Computed values

niobium arsenide(110) slab (I4₁md), 4.9 Å film
functional: PET-MAD-S 1.6+D3(BJ) (machine-learned potential)
surface energy: 2.1 J/m2

Co1 Fe2 Ni1(110) slab (P4/mmm), 6.8 Å film
functional: MACE-MPA-0 (machine-learned potential)
surface energy: 2.4 J/m2

Ge1 La1 Sn1(100) slab (I4̄m2), 6.5 Å film
functional: DFT (LDA)
remark: doubtful: it includes the strain energy of another functional's geometry
surface energy: 0.9 J/m2

ferric sulfide(0001) slab (R3̄c), 9.1 Å film
functional: DFT-PBEsol
remark: doubtful
surface energy: 1.5 J/m2

As4 Hf1 Mo1(010) slab (Cm), 10.1 Å film
functional: DFT-PBEsol
surface energy: 1.6 J/m2

C1 N5 Zr6(100) slab (C2/m), 9.7 Å film
functional: MACE-MPA-0 (machine-learned potential)
surface energy: 2.3 J/m2

zinc-blende GaBi (F-43m), (110) surface, 13.4 Å film
functional: DFT-PBEsol
surface energy: 0.4 J/m2

A-type scandia(0001) slab, 22.2 Å film
functional: DFT-PBE
remark: doubtful: it includes the strain energy of another functional's geometry
surface energy: 0.3 J/m2

Mg5 O6 Zn1(100) slab (C2/m), 19.0 Å film
functional: vdW-DF2
remark: doubtful: it includes the strain energy of another functional's geometry
surface energy: 0.9 J/m2

C54-titanium disilicide(001) slab, 10.7 Å film
functional: DFT-PBEsol
remark: doubtful: it includes the strain energy of another functional's geometry
surface energy: 2.1 J/m2

TaVO5 (P21/m), (010) surface, 5.6 Å film
functional: DFT (r2SCAN)
surface energy: 0.6 J/m2

Ti2Mo2CN (I-4m2), (100) surface, 6.3 Å film
functional: DFT-PBEsol
surface energy: 2.2 J/m2

C40 chromium disilicide(0001) slab, 4.2 Å film
functional: DFT (r2SCAN)
remark: doubtful: it includes the strain energy of another functional's geometry
surface energy: 2.1 J/m2

As1 Br2 Pb2 Rb1(112̄0) slab (P6̄m2), 8.6 Å film
functional: optB88-vdW
remark: doubtful: it includes the strain energy of another functional's geometry
surface energy: 0.4 J/m2

TaAs2 (C2/m), (001) surface, 20.2 Å film
functional: DFT (r2SCAN)
remark: doubtful: it includes the strain energy of another functional's geometry
surface energy: 1.9 J/m2

germanium diselenide(010) slab (Fdd2), 15.5 Å film
functional: DFT (LDA)
surface energy: 0.4 J/m2

Pb3SnSeTe3 (P4/mmm), (110) surface, 12.9 Å film
functional: SevenNet-0 (machine-learned potential)
surface energy: 0.1 J/m2

ordered PbS₀.₅Se₀.₂₅Te₀.₂₅(112̄0) slab (R3m), 6.6 Å film
functional: PET-OMAD-S (machine-learned potential)
surface energy: 0.5 J/m2

rammelsbergite (nickel diarsenide), (100)-oriented surface, 11.7 Å film
functional: DFT-PBE
surface energy: 1.2 J/m2

CuAuSn (I4/mmm), (001) surface, 19.2 Å film
functional: DFT-PBEsol
surface energy: 0.8 J/m2

ordered Mo₀.₅W₀.₅Si₂(100) slab (Cmmm), 4.5 Å film
functional: DFT (LDA)
remark: doubtful: it includes the strain energy of another functional's geometry
surface energy: 2.5 J/m2

Cs1 Lu1 S2(112̄0) slab (P6₃/mmc), 5.9 Å film
functional: PET-OMAD-S (machine-learned potential)
surface energy: 0.6 J/m2

ordered In₀.₈Ga₀.₂P(112̄0) slab (R3m), 8.3 Å film
functional: DFT (r2SCAN)
remark: doubtful: it includes the strain energy of another functional's geometry
surface energy: 0.7 J/m2

hcp Ru (P63/mmc), (10-10) surface, 4.7 Å film
functional: PET-MAD-S 1.6 (machine-learned potential)
surface energy: 3.0 J/m2